PtSnTe$_4$, isolated sheet by DFT-PBE => IP 4.23 eV
MnLi$_2$F$_5$ in C2/c, No. 15, +2% uniaxial strain parallel to [010] by PBEsol+U (remark: not the ground state) => calculated band-gap energy 1.93 eV
InGa3Al2N6 in Pm, +2% uniaxial strain along [010] by DFT-r2SCAN => largest Al–ligand distance in the first coordination shell 1.949 angstrom, mean lateral strain ε$_{lat}$ -0.520 %
ordered PbSe$_{0.2}$Te$_{0.8}$ in C2/m, No. 12 by PET-OMat-S (machine-learned potential) => cell volume per atom 34.3 Å^3/atom
HfSSe, isolated sheet, in-plane strain: -1%, biaxial by HSE06@PBE => electron affinity χ 4.71 eV
Ga$_5$AlAs$_6$ in P31m, No. 157 by GFN1-xTB (tight binding) => cell volume per atom 23.6 Å^3/atom
InAl3O6 in R3, +2% biaxial strain in the (0001) plane by DFT-PBEsol (remark: without LO-TO splitting) => highest phonon wavenumber at q = 0 (without LO–TO splitting) 674 cm-1
Co$_3$N$_4$ in Fd-3m, No. 227, using the Co$_3$O$_4$ cell parameters by DFT-PBEsol (remark: doubtful) => average nearest-neighbor distance 1.855 angstrom, mean bond length between the N site and its 4 nearest neighbours 1.913 angstrom